Simulation summary

InAl2N2Sb (Cm) by HSE → enthalpy of formation -0.42 eV/atom
BaLaFe2O6 (P4/mmm) by r²SCAN → enthalpy of formation -2.54 eV/atom
CdPt2Al (P4/mmm) by SevenNet-l3i5 (machine-learned potential) → enthalpy of formation -0.78 eV/atom
indium selenobromide (InSeBr) (P63mc) by rev-vdW-DF2 → enthalpy of formation -0.76 eV/atom